{"compound": "K2Sn3Te5(1 0 0) surface", "space_group": "C2/m, no. 12", "system": "t_film = 13.6 Å", "method": "r2SCAN+SOC", "calculated energy band gap [eV]": 0.40}
{"compound": "Ti5In", "system": "(010) surface slab, thickness ≈ 12 Å", "method": "LDA (VWN)", "calculated energy band gap [eV]": 0.00}
{"compound": "Hf2Zn3", "system": "(001) film, about 8 Å thick, with Hg for the outermost Zn", "method": "HSE06 hybrid DFT", "calculated energy band gap [eV]": 0.00}
{"compound": "Co4PdNi(1 1 0) surface", "space_group": "Amm2, no. 38", "system": "t_film = 4.3 Å", "method": "r2SCAN meta-GGA", "calculated energy band gap [eV]": 0.00}